Computed values

bare Si(100), with buckled dimers (p(2×2)) versus dried amorphous SiO2, with strained, exposed Si and 1.4 free OH per nm², initial uptake of SiHCl3 with no inhibitor, precursor at 10 Pa / transition-state theory on HSE06-D3(BJ)//r2SCAN+rVV10 (no better than guessing on published processes) (remark: r2SCAN+rVV10 missed its lab check on sticking probabilities; first steps on ideal surfaces, not a film's selectivity; one patch of a glass that a learned potential made; the limits are for a further step that takes 1 s or no time; the slab has a lower form; this approach missed its lab check on selectivity; uptake on dried SiO2 may be too high) / lower bound of the base-10 logarithm of the relative uptake rate on bare silicon versus dried SiO₂ at 400 °C: 1.5 / lower bound of the base-10 logarithm of the relative uptake rate on bare silicon versus dried SiO₂ at 500 °C: 1.4 / lower bound of the base-10 logarithm of the relative uptake rate on bare silicon versus dried SiO₂ at 600 °C: 1.1 / high end of the range of log10 uptake rate ratios for bare Si over dried SiO₂ at 400 °C: 4.2 / high end of the range of log10 uptake rate ratios for bare Si over dried SiO₂ at 500 °C: 4.8 / high end of the range of log10 uptake rate ratios for bare Si over dried SiO₂ at 600 °C: 4.2